## amorphous SiO2 with 4.1 OH per nm², band of the bend of OH bonded to Si (the higher in wavenumber of 2 such; one mode per cell) at the reacting site before the step O-H* + HfCl4 → O-HfCl3* + HCl, 1.5 nm² cell
GGA-PBEsol results
remark: such values missed their lab check in r2SCAN+rVV10; one small patch, and a learned potential made the glass
harmonic wavenumber: 1122 cm-1